Crystal	Case	Functional	Remark	Shortest bond length Mo-F [Å]	Longest bond length Mo-F [Å]	Bond length Mo-O (to the surface) [Å]	Height above the adsorbate-free surface's top heavy atom [Å]
a-SiO$_2$ capped with 2.1 trimethylsiloxy and 2.1 OH groups per nm²	Mo atom (bonded to 6 F, and to O of the surface) of intact adsorbed MoF6, coverage 0.69 per nm²	r2SCAN+rVV10	one small patch, and a learned potential made the glass; the surface is metastable, as it has a lower form; at best metastable, as a reacted form is lower	1.84	1.90	2.20	-2.2
W(110), with half a layer of O in threefold hollows (2×1)	Mo atom (in F5Mo; bonded to 5 F, and to O of the surface) of reacted MoF6 (split into F5Mo (on O and W) and F (on W)), coverage 0.88 per nm²	r2SCAN+rVV10	other products may be lower	1.82	2.04	1.92	2.0